{"formula": "Mn_3/ZrN(100) (clean surface)", "case": "adsorbed without reacting with the surface", "xc": "r²SCAN+rVV10", "remark": "this method missed its lab check; its magnetic state differs between methods", "energy of the heaped or upright form less the flat-lying form [eV]": 0.38}
{"formula": "gaseous Ga(OH)(Me-amd)2", "case": "name: bis(N,N'-dimethylacetamidinato)(hydroxo)gallium", "xc": "G0W0@ωB97X-D3(BJ)//ωB97X-D3(BJ)", "remark": "not checked against measurements", "binding energy of occupied level 20 (counted from the highest, with levels of like energy grouped) [eV]": 17.5, "binding energy of occupied level 21 (counted from the highest, with levels of like energy grouped) [eV]": 21.0, "binding energy of occupied level 22 (counted from the highest, with levels of like energy grouped) [eV]": 22.9, "binding energy of occupied level 23 (counted from the highest, with levels of like energy grouped) [eV]": 23.8, "binding energy of occupied level 24 (counted from the highest, with levels of like energy grouped) [eV]": 24.0, "binding energy of occupied level 25 (counted from the highest, with levels of like energy grouped) [eV]": 24.2}
{"formula": "heavily doped SiGe (F-43m) with 3.12% substitution of Si by V ([V] = 7.3×10²⁰ cm⁻³)", "case": "long-range-ordered alloy, regularly spaced neutral dopants, constrained to the pristine r2SCAN cell, no SO coupling", "xc": "TASK on r²SCAN geometries", "remark": "not checked against measurements", "Fermi level below the valence band edge (undoped host with as many holes in jellium) [eV]": 0.329}
{"formula": "surface step N2H4* + I* → NH2NH* + HI* on the (111) face of copper", "xc": "harmonic transition-state theory on rev-vdW-DF2", "remark": "this method missed its lab check on barriers; the path's real top is probably higher; a lower minimum lies just before the saddle; only an estimate, as no saddle converged", "log10 of the forward rate constant in s⁻¹ (200 °C, per site at unit coverages)": -4.3, "log10 of the forward rate constant in s⁻¹ (300 °C, per site at unit coverages)": -1.3, "log10 of the forward rate constant in s⁻¹ (400 °C, per site at unit coverages)": 0.8}